r2SCAN meta-GGA gives Al3NP2 (space group P3m1) (-3% biaxial strain in the (0001) plane, other dimensions held) an energy difference ΔE with respect to the unstrained lattice of 25.14 meV atom⁻¹ and a direction-averaged in-plane stress σ_ip (positive for tension) of -8.354 GPa.